First-principles data

When a substitutional In impurity at the Sn site in rutile SnO2 (charge +1, spin 1, about C2v symmetry, nucleus: Sn with 6 O at 2.06 to 2.07 Å, 3.73 Å from the atom with the most spin, mean of 2 alike) is calculated with HSE06 (remark: the isotropic part lacks core polarization), the principal ¹¹⁹Sn hyperfine value (smallest in size) is 5.14 MHz, the principal ¹¹⁹Sn hyperfine value (middle in size) is 5.78 MHz and the principal ¹¹⁹Sn hyperfine value (largest in size) is 5.93 MHz.
We ran r2SCAN+rVV10 on a wurtzite-structured Al0.86B0.14N(0001) thin film with titanium (0001) top and bottom electrodes shorted together (8 cation planes thick, ordered alloy with zigzag chains of the rarer cation, hcp Ti strained to fit the film, single domain, at the interface that the polarization points toward) (remark: not checked against measurements; an electrode reconstructed; an interface reacted; the film reconstructed here) and found that its areal density of contacts from the film's Al to the electrode's Ti is 32.3 per nm², its shortest length of contacts from the film's Al to the electrode's Ti is 2.67 Å and its mean length of contacts from the film's Al to the electrode's Ti is 2.85 Å.
We ran r²SCAN on the recoil ejection of MoN from the surface of initially bare Mo(110), then modified (added N: 7.2 per nm²) (kick along the outward normal to the group MoN as a whole with ligands that it shared with its neighbours, which has 10 Mo-Mo, 1 Mo-N and 2 N-Mo bonds to the surface and whose Mo lies 1.01 Å below the highest atom, 0.84 nm² cell at 0 K) (remark: this method missed its lab check on differences between elements' cohesive energies) and found that its frozen-atom removal energy (to take neutral MoN far away with every atom frozen) is 11.72 eV.
We ran DD-RSH-CAM on interstitial Li in MgZnSe2 (P-4m2) (an ordered alloy) (remark: a lower state may be missing; this method missed its lab check) and found that its highest stable charge is 1 e and its lowest stable charge is 0.00 e.